Relaxed structures from a DFT study of Mn on In's site at the In core of the Lomer edge dislocation in InP (F-43m)

They can include metastable forms and reference structures, such as a clean host or a free molecule. Learned potentials proposed many of the starting structures, and made any amorphous part.

The defect in the dipole's cell (In279MnP280, net moment 4 μB), relaxed in r2SCAN:
560
Lattice="20.6708 -20.9767 -2.0937 20.6722 20.9767 2.0832 0 0 16.707" pbc="T T T"
In 20.718 -18.759 -0.005
P 22.877 -17.26 -0.007
P 18.737 -17.211 -0.006
In 21.268 -12.774 -0.006
In 25.405 -12.803 -0.012
In 17.213 -12.651 -0.005
In 13.133 -12.452 -0.004
P 23.35 -11.263 -0.007
P 27.558 -11.345 -0.008
P 19.284 -11.203 -0.005
P 11.022 -11.1 -0.003
P 15.234 -11.104 -0.004
In 8.944 -6.937 -0.002
In 13.099 -6.937 -0.003
In 17.19 -6.831 -0.004
In 21.199 -6.739 -0.006
In 25.354 -6.734 -0.007
In 29.581 -6.653 -0.009
In 33.806 -6.653 -0.01
P 11.021 -5.559 -0.003
P 6.94 -5.434 -0.002
P 15.103 -5.433 -0.003
P 19.12 -5.222 -0.005
P 23.231 -5.22 -0.006
P 27.412 -5.173 -0.007
P 35.975 -5.173 -0.009
P 31.694 -5.059 -0.008
In 9.534 -1.361 -0.002
In 12.508 -1.36 -0.003
In 1.59 -0.758 0
In 5.752 -0.823 -0.001
In 16.292 -0.823 -0.004
In 20.454 -0.758 -0.005
In 24.674 -0.732 -0.006
In 38.714 -0.732 -0.01
In 28.963 -0.647 -0.008
In 34.425 -0.647 -0.009
P 11.022 3.266 2.019
In 8.944 7.992 2.048
In 13.101 7.992 2.047
P 20.237 -20.205 2.083
In 23.134 -15.782 2.08
In 19.01 -15.745 2.083
P 21.116 -14.251 2.082
P 25.291 -14.315 2.077
P 17.121 -14.085 2.084
In 19.298 -9.755 2.083
In 23.366 -9.76 2.081
In 27.549 -9.798 2.077
In 11.022 -9.7 2.087
In 15.224 -9.702 2.084
P 8.919 -8.334 2.088
P 13.124 -8.334 2.087
P 17.27 -8.253 2.084
P 25.451 -8.253 2.082
P 21.313 -8.218 2.082
P 29.623 -8.205 2.08
In 11.021 -4.198 2.11
In 7.048 -4.017 2.084
In 14.995 -4.016 2.082
In 18.889 -3.758 2.083
In 23.007 -3.734 2.082
In 27.257 -3.661 2.081
In 36.13 -3.661 2.079
In 31.694 -3.51 2.08
P 9.104 -2.608 2.141
P 12.938 -2.608 2.14
P 5.266 -2.263 2.084
P 16.777 -2.262 2.082
P 20.869 -2.213 2.083
P 25.039 -2.204 2.082
P 38.348 -2.204 2.078
P 29.361 -2.114 2.081
P 34.027 -2.115 2.079
In 8.59 2.041 2.098
In 13.454 2.041 2.095
In 4.246 2.199 2.091
In 17.798 2.199 2.086
In 21.998 2.217 2.083
In 26.097 2.251 2.082
In 37.291 2.251 2.079
In 29.917 2.758 2.08
In 33.471 2.758 2.08
P 6.498 3.606 2.074
P 15.546 3.606 2.071
P 19.839 3.716 2.082
P 23.979 3.765 2.082
P 27.808 4.069 2.081
P 35.58 4.069 2.079
P 31.694 4.471 2.08
In 17.311 8.173 2.079
In 21.449 8.202 2.082
In 25.503 8.325 2.081
In 29.583 8.524 2.081
P 11.023 9.602 2.082
P 15.158 9.631 2.084
P 19.366 9.713 2.083
P 23.431 9.774 2.082
P 27.481 9.872 2.081
In 25.525 14.145 2.082
In 17.363 14.243 2.084
In 21.517 14.238 2.083
P 19.485 15.757 2.084
P 23.595 15.754 2.083
In 11.022 4.793 4.139
In 20.71 -18.76 4.172
P 22.865 -17.256 4.17
P 18.733 -17.21 4.171
In 21.267 -12.774 4.17
In 25.404 -12.806 4.166
In 17.213 -12.651 4.172
In 13.133 -12.452 4.173
P 23.351 -11.263 4.169
P 27.557 -11.346 4.168
P 19.285 -11.202 4.171
P 11.022 -11.101 4.175
P 15.235 -11.103 4.173
In 8.938 -6.937 4.181
In 13.105 -6.936 4.18
In 17.189 -6.83 4.171
In 21.2 -6.739 4.171
In 25.355 -6.734 4.17
In 29.582 -6.653 4.168
In 33.805 -6.653 4.167
P 11.021 -5.574 4.201
P 6.937 -5.431 4.175
P 15.106 -5.431 4.173
P 19.122 -5.224 4.171
P 23.233 -5.221 4.17
P 27.413 -5.173 4.169
P 35.974 -5.173 4.167
P 31.694 -5.059 4.168
In 9.654 -1.192 4.211
In 12.389 -1.192 4.211
In 1.577 -0.759 4.177
In 5.731 -0.833 4.182
In 16.312 -0.833 4.179
In 20.467 -0.759 4.173
In 24.68 -0.732 4.171
In 38.707 -0.732 4.167
In 28.965 -0.647 4.169
In 34.423 -0.647 4.168
P 7.935 0.633 4.167
P 14.108 0.633 4.165
P 3.76 0.746 4.173
P 18.283 0.746 4.169
P 22.478 0.771 4.171
P 26.696 0.829 4.17
P 36.692 0.83 4.167
P 30.577 1.376 4.169
P 32.811 1.376 4.168
In 6.672 5.102 4.163
In 15.373 5.102 4.161
In 19.582 5.195 4.17
In 23.707 5.231 4.17
In 27.694 5.504 4.169
In 35.694 5.504 4.168
In 31.694 5.825 4.169
P 8.927 6.449 4.165
P 13.118 6.448 4.164
P 17.425 6.661 4.168
P 21.6 6.725 4.17
P 25.595 6.892 4.17
P 29.588 7.133 4.169
P 33.8 7.133 4.168
In 11.023 11.162 4.165
In 15.167 11.178 4.169
In 19.35 11.216 4.171
In 23.417 11.222 4.17
In 27.492 11.274 4.17
P 17.265 12.724 4.173
P 25.445 12.724 4.17
P 13.093 12.772 4.173
P 21.402 12.759 4.171
In 19.709 17.242 4.172
In 23.826 17.218 4.171
P 21.846 18.764 4.17
P 20.234 -20.206 6.26
In 23.13 -15.782 6.259
In 19.009 -15.745 6.26
P 25.285 -14.31 6.259
P 21.114 -14.249 6.26
P 17.121 -14.084 6.26
In 19.299 -9.754 6.259
In 23.367 -9.761 6.258
In 27.55 -9.799 6.258
In 11.022 -9.698 6.263
In 15.226 -9.703 6.263
P 8.916 -8.337 6.269
P 13.127 -8.337 6.268
P 17.272 -8.253 6.259
P 25.452 -8.254 6.258
P 21.316 -8.219 6.259
P 29.622 -8.205 6.257
In 11.021 -4.134 6.269
In 7.057 -4.013 6.266
In 14.987 -4.013 6.265
In 18.897 -3.761 6.261
In 23.013 -3.736 6.259
In 27.26 -3.662 6.258
In 36.127 -3.662 6.256
In 31.694 -3.51 6.257
P 9.074 -2.585 6.267
P 12.969 -2.585 6.266
P 5.255 -2.274 6.264
P 16.789 -2.274 6.261
P 20.878 -2.216 6.259
P 25.044 -2.204 6.259
P 38.343 -2.204 6.255
P 29.363 -2.114 6.258
P 34.025 -2.114 6.256
In 8.515 2.017 6.263
In 13.529 2.017 6.261
In 4.221 2.189 6.265
In 17.823 2.189 6.26
In 22.005 2.216 6.26
In 26.1 2.251 6.259
In 37.288 2.251 6.255
In 29.917 2.758 6.257
In 33.471 2.758 6.257
P 11.022 3.218 6.258
P 6.466 3.616 6.261
P 15.578 3.615 6.259
P 19.85 3.72 6.259
P 23.983 3.766 6.259
P 27.809 4.07 6.258
P 35.578 4.07 6.256
P 31.694 4.472 6.257
In 8.947 8.007 6.254
In 13.098 8.006 6.253
In 17.312 8.17 6.257
In 21.449 8.202 6.258
In 25.503 8.326 6.258
In 29.582 8.525 6.258
P 11.023 9.609 6.26
P 15.159 9.63 6.26
P 19.365 9.713 6.259
P 23.431 9.774 6.258
P 27.481 9.873 6.258
In 25.526 14.146 6.257
In 17.361 14.242 6.26
In 21.516 14.237 6.259
P 19.483 15.756 6.26
P 23.593 15.753 6.258
In 20.71 -18.76 8.348
P 22.865 -17.256 8.348
P 18.733 -17.21 8.349
In 21.267 -12.773 8.349
In 17.216 -12.653 8.35
P 23.352 -11.263 8.348
P 27.557 -11.346 8.348
P 19.285 -11.201 8.349
P 15.237 -11.107 8.35
In 17.192 -6.832 8.349
In 21.203 -6.74 8.348
In 25.357 -6.735 8.347
In 29.583 -6.653 8.347
In 33.805 -6.653 8.346
P 19.126 -5.226 8.348
P 23.236 -5.222 8.347
P 27.415 -5.173 8.346
P 35.973 -5.174 8.345
P 31.694 -5.059 8.345
In 16.316 -0.837 8.349
In 20.471 -0.762 8.348
In 24.682 -0.733 8.347
In 38.706 -0.733 8.344
In 28.965 -0.647 8.346
In 34.422 -0.647 8.345
P 14.105 0.621 8.35
P 18.287 0.743 8.349
P 22.481 0.771 8.348
P 26.698 0.829 8.347
P 36.69 0.83 8.344
P 30.577 1.376 8.345
P 32.811 1.376 8.345
In 15.383 5.107 8.35
In 19.586 5.195 8.349
In 23.708 5.232 8.347
In 27.694 5.505 8.346
In 35.694 5.505 8.345
In 31.694 5.825 8.345
P 17.431 6.666 8.349
P 21.602 6.728 8.348
P 25.595 6.892 8.346
P 29.588 7.133 8.346
P 33.8 7.133 8.345
In 15.166 11.177 8.35
In 19.349 11.215 8.348
In 23.416 11.222 8.346
In 27.489 11.273 8.349
P 17.264 12.722 8.349
P 25.444 12.724 8.345
P 21.4 12.758 8.347
In 19.704 17.241 8.349
In 23.818 17.215 8.348
P 21.838 18.761 8.347
In 25.404 -12.806 8.351
In 13.133 -12.452 8.35
P 11.022 -11.102 8.351
In 8.946 -6.924 8.351
In 13.098 -6.923 8.35
P 11.021 -5.549 8.351
P 6.932 -5.436 8.351
P 15.111 -5.436 8.35
In 9.651 -1.221 8.35
In 12.393 -1.221 8.35
In 1.573 -0.762 8.353
In 5.728 -0.838 8.352
P 7.939 0.621 8.352
P 3.757 0.743 8.353
In 11.022 4.808 8.351
In 6.662 5.107 8.352
P 8.923 6.449 8.351
P 13.122 6.449 8.35
In 11.023 11.166 8.35
P 13.094 12.772 8.35
P 20.237 -20.205 10.437
In 23.134 -15.781 10.438
In 19.01 -15.745 10.438
P 25.291 -14.315 10.44
P 21.116 -14.25 10.437
P 17.122 -14.085 10.439
In 19.299 -9.754 10.439
In 23.367 -9.76 10.437
In 27.55 -9.798 10.439
In 11.022 -9.698 10.438
In 15.226 -9.703 10.436
P 8.916 -8.337 10.434
P 13.127 -8.337 10.433
P 17.272 -8.252 10.439
P 25.452 -8.252 10.435
P 21.315 -8.218 10.437
P 29.623 -8.205 10.435
In 11.021 -4.134 10.432
In 7.057 -4.013 10.436
In 14.987 -4.013 10.435
In 18.897 -3.761 10.436
In 23.012 -3.736 10.436
In 27.26 -3.661 10.435
In 36.128 -3.662 10.433
In 31.694 -3.51 10.434
P 9.074 -2.585 10.434
P 12.969 -2.585 10.434
P 5.255 -2.274 10.44
P 16.788 -2.274 10.437
P 20.878 -2.215 10.437
P 25.043 -2.204 10.436
P 38.343 -2.204 10.432
P 29.362 -2.114 10.434
P 34.025 -2.115 10.433
In 8.515 2.017 10.44
In 13.53 2.017 10.438
In 4.221 2.189 10.441
In 17.823 2.189 10.437
In 22.006 2.216 10.436
In 26.1 2.251 10.436
In 37.288 2.251 10.432
In 29.918 2.758 10.434
In 33.471 2.758 10.434
P 11.022 3.218 10.444
P 6.466 3.616 10.443
P 15.578 3.616 10.44
P 19.85 3.72 10.438
P 23.983 3.766 10.436
P 27.809 4.07 10.435
P 35.579 4.07 10.433
P 31.694 4.472 10.434
In 8.948 8.007 10.449
In 13.098 8.006 10.448
In 17.312 8.171 10.442
In 21.449 8.203 10.438
In 25.5 8.324 10.436
In 29.583 8.525 10.435
P 11.023 9.609 10.441
P 15.159 9.631 10.439
P 19.364 9.713 10.438
P 23.431 9.776 10.436
P 27.478 9.869 10.435
In 25.524 14.144 10.435
In 17.36 14.242 10.438
In 21.513 14.236 10.436
P 19.48 15.755 10.437
P 23.59 15.75 10.436
In 20.718 -18.759 12.525
P 22.876 -17.26 12.526
P 18.737 -17.212 12.526
In 21.268 -12.774 12.526
In 25.405 -12.803 12.529
In 17.213 -12.651 12.527
In 13.133 -12.452 12.527
P 23.351 -11.263 12.525
P 27.558 -11.345 12.524
P 19.285 -11.202 12.527
P 11.022 -11.101 12.526
P 15.235 -11.103 12.526
In 8.938 -6.937 12.521
In 13.105 -6.936 12.52
In 17.189 -6.83 12.528
In 21.2 -6.738 12.526
In 25.355 -6.734 12.524
In 29.581 -6.653 12.524
In 33.806 -6.653 12.523
P 11.021 -5.573 12.501
P 6.938 -5.431 12.528
P 15.106 -5.431 12.527
P 19.122 -5.223 12.527
P 23.233 -5.22 12.525
P 27.413 -5.172 12.523
P 35.974 -5.173 12.522
P 31.694 -5.059 12.522
In 9.655 -1.193 12.49
In 12.389 -1.192 12.49
In 1.577 -0.759 12.529
In 5.731 -0.833 12.523
In 16.312 -0.833 12.52
In 20.467 -0.759 12.524
In 24.68 -0.733 12.524
In 38.708 -0.733 12.52
In 28.964 -0.647 12.523
In 34.423 -0.647 12.522
P 7.935 0.633 12.536
P 14.108 0.633 12.534
P 3.76 0.746 12.532
P 18.283 0.746 12.528
P 22.478 0.771 12.525
P 26.696 0.829 12.524
P 36.692 0.83 12.521
P 30.577 1.376 12.522
P 32.811 1.376 12.522
In 6.672 5.102 12.541
In 15.373 5.102 12.538
In 19.582 5.195 12.527
In 23.706 5.231 12.525
In 27.694 5.504 12.523
In 35.694 5.505 12.522
In 31.694 5.825 12.522
P 8.927 6.449 12.537
P 13.118 6.448 12.536
P 17.425 6.661 12.53
P 21.6 6.726 12.526
P 25.594 6.891 12.524
P 29.588 7.133 12.523
P 33.8 7.133 12.522
In 11.023 11.162 12.537
In 15.166 11.178 12.531
In 19.349 11.216 12.527
In 23.417 11.222 12.526
In 27.489 11.273 12.521
P 17.265 12.724 12.526
P 25.444 12.724 12.525
P 13.093 12.772 12.528
P 21.401 12.759 12.526
In 19.704 17.241 12.525
In 23.818 17.216 12.524
P 21.838 18.761 12.525
In 11.022 4.794 12.563
P 20.247 -20.206 14.614
In 23.139 -15.78 14.613
In 19.011 -15.744 14.614
P 21.117 -14.252 14.613
P 25.294 -14.318 14.612
P 17.121 -14.085 14.615
In 19.298 -9.754 14.615
In 23.366 -9.759 14.613
In 27.548 -9.799 14.612
In 11.022 -9.7 14.615
In 15.224 -9.702 14.615
P 8.919 -8.334 14.614
P 13.124 -8.334 14.613
P 17.27 -8.253 14.615
P 25.45 -8.252 14.612
P 21.313 -8.217 14.614
P 29.622 -8.205 14.611
In 11.022 -4.198 14.592
In 7.048 -4.017 14.619
In 14.995 -4.016 14.618
In 18.889 -3.758 14.614
In 23.007 -3.734 14.613
In 27.257 -3.661 14.612
In 36.131 -3.661 14.61
In 31.694 -3.51 14.611
P 9.104 -2.608 14.562
P 12.939 -2.608 14.561
P 5.267 -2.263 14.62
P 16.777 -2.262 14.617
P 20.869 -2.213 14.614
P 25.039 -2.203 14.613
P 38.348 -2.203 14.609
P 29.361 -2.114 14.611
P 34.027 -2.115 14.61
In 8.59 2.041 14.606
In 13.454 2.041 14.604
In 4.246 2.199 14.615
In 17.798 2.199 14.611
In 21.997 2.217 14.613
In 26.097 2.251 14.612
In 37.291 2.251 14.609
In 29.917 2.758 14.61
In 33.471 2.758 14.611
P 6.498 3.606 14.63
P 15.546 3.606 14.628
P 19.839 3.717 14.615
P 23.978 3.764 14.614
P 27.808 4.069 14.611
P 35.58 4.069 14.61
P 31.694 4.471 14.61
In 17.31 8.173 14.62
In 21.449 8.202 14.615
In 25.503 8.326 14.612
In 29.583 8.525 14.611
P 11.023 9.602 14.619
P 15.157 9.632 14.616
P 19.365 9.713 14.615
P 23.431 9.774 14.613
P 27.481 9.873 14.611
In 25.527 14.147 14.613
In 17.362 14.243 14.615
In 21.516 14.238 14.614
P 19.483 15.756 14.614
P 23.594 15.753 14.614
P 11.022 3.266 14.683
In 8.944 7.992 14.654
In 13.101 7.992 14.653
P 8.008 0.628 16.705
P 14.035 0.627 16.703
P 3.78 0.753 16.706
P 18.264 0.752 16.702
P 22.468 0.771 16.702
P 26.692 0.828 16.701
P 36.696 0.829 16.697
P 30.577 1.376 16.699
P 32.811 1.376 16.699
Mn 11.022 4.832 16.705
In 6.708 5.134 16.706
In 15.337 5.134 16.703
In 19.577 5.196 16.702
In 23.706 5.232 16.701
In 27.694 5.504 16.7
In 35.694 5.504 16.698
In 31.694 5.825 16.699
P 8.983 6.411 16.705
P 13.062 6.41 16.704
P 17.421 6.658 16.703
P 21.599 6.724 16.702
P 25.594 6.891 16.7
P 29.588 7.133 16.699
P 33.8 7.133 16.698
In 11.023 11.161 16.704
In 15.168 11.178 16.704
In 19.351 11.217 16.703
In 23.418 11.222 16.701
In 27.492 11.274 16.7
P 17.266 12.725 16.703
P 25.446 12.724 16.701
P 13.094 12.772 16.704
P 21.403 12.759 16.702
In 19.709 17.242 16.703
In 23.827 17.218 16.702
P 21.847 18.764 16.702
